TaMnRuPt in Pmmm by r2SCAN meta-GGA => ħω_p 3.27 eV, rms electron group velocity at E$_{F}$ 3.41 ×10⁵ m/s, interconnect figure of merit ρλ 18.5 ×10⁻¹⁶ Ω m², lowest plasma frequency ω$_{p}$ 1.46 eV, largest intraband plasma frequency 4.18 eV, product of bulk resistivity and mean free path (ρ$_{0λ}$) along the optimal axis 12.2 ×10⁻¹⁶ Ω m²
Zn$_{5}$AgBa$_{6}$ in Cmmm by r2SCAN meta-GGA => ħω_p 3.70 eV, rms electron group velocity at E$_{F}$ 4.80 ×10⁵ m/s, interconnect figure of merit ρλ 18.3 ×10⁻¹⁶ Ω m², lowest plasma frequency ω$_{p}$ 3.58 eV, largest intraband plasma frequency 3.86 eV, product of bulk resistivity and mean free path (ρ$_{0λ}$) along the optimal axis 16.2 ×10⁻¹⁶ Ω m²
Li2Ac3Tl4 in C2/m by r2SCAN meta-GGA => ħω_p 2.44 eV, rms electron group velocity at E$_{F}$ 3.95 ×10⁵ m/s, interconnect figure of merit ρλ 35.8 ×10⁻¹⁶ Ω m², lowest plasma frequency ω$_{p}$ 2.21 eV, largest intraband plasma frequency 2.75 eV, product of bulk resistivity and mean free path (ρ$_{0λ}$) along the optimal axis 29.5 ×10⁻¹⁶ Ω m²
VTi$_{2}$Zr in P4/mmm by r2SCAN meta-GGA => ħω_p 3.78 eV, rms electron group velocity at E$_{F}$ 3.11 ×10⁵ m/s, interconnect figure of merit ρλ 11.4 ×10⁻¹⁶ Ω m², lowest plasma frequency ω$_{p}$ 3.35 eV, largest intraband plasma frequency 3.98 eV, product of bulk resistivity and mean free path (ρ$_{0λ}$) along the optimal axis 10.1 ×10⁻¹⁶ Ω m²
CuTe$_{2}$ in Pnnm by r2SCAN+rVV10 => ħω_p 4.59 eV, rms electron group velocity at E$_{F}$ 6.31 ×10⁵ m/s, interconnect figure of merit ρλ 15.5 ×10⁻¹⁶ Ω m², lowest plasma frequency ω$_{p}$ 4.17 eV, largest intraband plasma frequency 4.95 eV, product of bulk resistivity and mean free path (ρ$_{0λ}$) along the optimal axis 13.6 ×10⁻¹⁶ Ω m²
AuCu$_{2}$Pd$_{6}$ in Fmmm by r2SCAN meta-GGA => ħω_p 5.81 eV, rms electron group velocity at E$_{F}$ 4.67 ×10⁵ m/s, interconnect figure of merit ρλ 8.49 ×10⁻¹⁶ Ω m², lowest plasma frequency ω$_{p}$ 5.54 eV, largest intraband plasma frequency 6.10 eV, product of bulk resistivity and mean free path (ρ$_{0λ}$) along the optimal axis 7.40 ×10⁻¹⁶ Ω m²
CsMnP2S7 in C2 by r2SCAN+rVV10 => ħω_p 0.55 eV, rms electron group velocity at E$_{F}$ 1.59 ×10⁵ m/s, interconnect figure of merit ρλ 275 ×10⁻¹⁶ Ω m², lowest plasma frequency ω$_{p}$ 0.19 eV, largest intraband plasma frequency 0.66 eV, product of bulk resistivity and mean free path (ρ$_{0λ}$) along the optimal axis 193 ×10⁻¹⁶ Ω m²
Au$_{2}$Sr$_{4}$Ba$_{3}$ in C2/m by r2SCAN meta-GGA => ħω_p 1.78 eV, rms electron group velocity at E$_{F}$ 2.91 ×10⁵ m/s, interconnect figure of merit ρλ 48.7 ×10⁻¹⁶ Ω m², lowest plasma frequency ω$_{p}$ 1.63 eV, largest intraband plasma frequency 1.96 eV, product of bulk resistivity and mean free path (ρ$_{0λ}$) along the optimal axis 40.4 ×10⁻¹⁶ Ω m²
Al$_{2}$Ir$_{3}$Mg in Cmmm by r2SCAN meta-GGA => ħω_p 6.20 eV, rms electron group velocity at E$_{F}$ 11.0 ×10⁵ m/s, interconnect figure of merit ρλ 14.4 ×10⁻¹⁶ Ω m², lowest plasma frequency ω$_{p}$ 5.79 eV, largest intraband plasma frequency 6.53 eV, product of bulk resistivity and mean free path (ρ$_{0λ}$) along the optimal axis 13.0 ×10⁻¹⁶ Ω m²
C$_{24}$H$_{24}$F$_{6}$PS$_{16}$ in P-1 by r2SCAN+rVV10 => ħω_p 0.83 eV, rms electron group velocity at E$_{F}$ 2.35 ×10⁵ m/s, interconnect figure of merit ρλ 174 ×10⁻¹⁶ Ω m², lowest plasma frequency ω$_{p}$ 0.01 eV, largest intraband plasma frequency 1.18 eV, product of bulk resistivity and mean free path (ρ$_{0λ}$) along the optimal axis 92.9 ×10⁻¹⁶ Ω m²
Cs2TlAg2Br7 in I4/mmm by r2SCAN+rVV10 => ħω_p 2.33 eV, rms electron group velocity at E$_{F}$ 6.18 ×10⁵ m/s, interconnect figure of merit ρλ 56.4 ×10⁻¹⁶ Ω m², lowest plasma frequency ω$_{p}$ 0.23 eV, largest intraband plasma frequency 2.85 eV, product of bulk resistivity and mean free path (ρ$_{0λ}$) along the optimal axis 37.7 ×10⁻¹⁶ Ω m²
CoLa$_{2}$N$_{2}$ in I4/mmm by r2SCAN meta-GGA => ħω_p 2.92 eV, rms electron group velocity at E$_{F}$ 4.12 ×10⁵ m/s, interconnect figure of merit ρλ 25.0 ×10⁻¹⁶ Ω m², lowest plasma frequency ω$_{p}$ 2.12 eV, largest intraband plasma frequency 3.25 eV, product of bulk resistivity and mean free path (ρ$_{0λ}$) along the optimal axis 20.5 ×10⁻¹⁶ Ω m²
Al$_{2}$Sr$_{5}$Si$_{7}$ in C2/m by r2SCAN meta-GGA => ħω_p 1.48 eV, rms electron group velocity at E$_{F}$ 2.59 ×10⁵ m/s, interconnect figure of merit ρλ 63.2 ×10⁻¹⁶ Ω m², lowest plasma frequency ω$_{p}$ 1.22 eV, largest intraband plasma frequency 1.69 eV, product of bulk resistivity and mean free path (ρ$_{0λ}$) along the optimal axis 53.3 ×10⁻¹⁶ Ω m²
La2YPd2AgIn3 in Amm2 by r2SCAN meta-GGA => ħω_p 3.22 eV, rms electron group velocity at E$_{F}$ 4.04 ×10⁵ m/s, interconnect figure of merit ρλ 21.9 ×10⁻¹⁶ Ω m², lowest plasma frequency ω$_{p}$ 2.20 eV, largest intraband plasma frequency 4.60 eV, product of bulk resistivity and mean free path (ρ$_{0λ}$) along the optimal axis 11.2 ×10⁻¹⁶ Ω m²
La$_{5}$AsSe$_{4}$ in I4/mmm by r2SCAN+rVV10 => ħω_p 4.46 eV, rms electron group velocity at E$_{F}$ 6.55 ×10⁵ m/s, interconnect figure of merit ρλ 17.0 ×10⁻¹⁶ Ω m², lowest plasma frequency ω$_{p}$ 4.09 eV, largest intraband plasma frequency 4.63 eV, product of bulk resistivity and mean free path (ρ$_{0λ}$) along the optimal axis 15.5 ×10⁻¹⁶ Ω m²
InMg$_{3}$Sr$_{2}$ in R-3m by r2SCAN meta-GGA => ħω_p 4.37 eV, rms electron group velocity at E$_{F}$ 5.88 ×10⁵ m/s, interconnect figure of merit ρλ 16.1 ×10⁻¹⁶ Ω m², lowest plasma frequency ω$_{p}$ 4.08 eV, largest intraband plasma frequency 4.89 eV, product of bulk resistivity and mean free path (ρ$_{0λ}$) along the optimal axis 13.9 ×10⁻¹⁶ Ω m²
Y2NiIr in P21/m by r2SCAN meta-GGA => ħω_p 3.47 eV, rms electron group velocity at E$_{F}$ 4.43 ×10⁵ m/s, interconnect figure of merit ρλ 19.2 ×10⁻¹⁶ Ω m², lowest plasma frequency ω$_{p}$ 2.75 eV, largest intraband plasma frequency 3.78 eV, product of bulk resistivity and mean free path (ρ$_{0λ}$) along the optimal axis 16.2 ×10⁻¹⁶ Ω m²
SnAg$_{4}$Sr$_{2}$Sb$_{3}$ in P-4m2 by r2SCAN+rVV10 => ħω_p 3.37 eV, rms electron group velocity at E$_{F}$ 5.94 ×10⁵ m/s, interconnect figure of merit ρλ 27.9 ×10⁻¹⁶ Ω m², lowest plasma frequency ω$_{p}$ 1.56 eV, largest intraband plasma frequency 3.98 eV, product of bulk resistivity and mean free path (ρ$_{0λ}$) along the optimal axis 20.7 ×10⁻¹⁶ Ω m²
Ag$_{2}$PdY in Cmcm by r2SCAN meta-GGA => ħω_p 4.26 eV, rms electron group velocity at E$_{F}$ 6.12 ×10⁵ m/s, interconnect figure of merit ρλ 17.4 ×10⁻¹⁶ Ω m², lowest plasma frequency ω$_{p}$ 3.01 eV, largest intraband plasma frequency 5.36 eV, product of bulk resistivity and mean free path (ρ$_{0λ}$) along the optimal axis 11.7 ×10⁻¹⁶ Ω m²
GdAg2Si2 in I4/mmm by r2SCAN meta-GGA => ħω_p 4.14 eV, rms electron group velocity at E$_{F}$ 7.81 ×10⁵ m/s, interconnect figure of merit ρλ 23.0 ×10⁻¹⁶ Ω m², lowest plasma frequency ω$_{p}$ 3.85 eV, largest intraband plasma frequency 4.28 eV, product of bulk resistivity and mean free path (ρ$_{0λ}$) along the optimal axis 22.7 ×10⁻¹⁶ Ω m²
AgDyGe in P-62m by r2SCAN meta-GGA => ħω_p 1.35 eV, rms electron group velocity at E$_{F}$ 3.93 ×10⁵ m/s, interconnect figure of merit ρλ 115 ×10⁻¹⁶ Ω m², lowest plasma frequency ω$_{p}$ 0.89 eV, largest intraband plasma frequency 1.97 eV, product of bulk resistivity and mean free path (ρ$_{0λ}$) along the optimal axis 58.7 ×10⁻¹⁶ Ω m²
In$_{2}$Pd$_{5}$Ba in Immm by r2SCAN meta-GGA => ħω_p 4.00 eV, rms electron group velocity at E$_{F}$ 6.24 ×10⁵ m/s, interconnect figure of merit ρλ 20.7 ×10⁻¹⁶ Ω m², lowest plasma frequency ω$_{p}$ 3.38 eV, largest intraband plasma frequency 4.65 eV, product of bulk resistivity and mean free path (ρ$_{0λ}$) along the optimal axis 16.1 ×10⁻¹⁶ Ω m²
Sr2Zn4AlGe3 in P-4m2 by r2SCAN meta-GGA => ħω_p 4.15 eV, rms electron group velocity at E$_{F}$ 8.10 ×10⁵ m/s, interconnect figure of merit ρλ 26.7 ×10⁻¹⁶ Ω m², lowest plasma frequency ω$_{p}$ 1.29 eV, largest intraband plasma frequency 5.00 eV, product of bulk resistivity and mean free path (ρ$_{0λ}$) along the optimal axis 18.8 ×10⁻¹⁶ Ω m²
Ti3NbGe2C2 in P3m1 by r2SCAN meta-GGA => ħω_p 4.58 eV, rms electron group velocity at E$_{F}$ 4.85 ×10⁵ m/s, interconnect figure of merit ρλ 12.6 ×10⁻¹⁶ Ω m², lowest plasma frequency ω$_{p}$ 3.38 eV, largest intraband plasma frequency 5.08 eV, product of bulk resistivity and mean free path (ρ$_{0λ}$) along the optimal axis 10.4 ×10⁻¹⁶ Ω m²